DFT results

calcium metagermanate perovskite [Pnma], calcium-site lithium (Li_Ca), in the growth that favours it most by r2SCAN with HSE06 band edges => ΔHf (EF = E_VBM + Eg/2) 1.17 eV
AgCuS (silver copper sulfide) [Pnma], silver-on-copper antisite defect (Ag_Cu), in the growth that favours it most by r2SCAN with HSE06 band edges => ΔHf (EF = E_VBM + Eg/2) 0.23 eV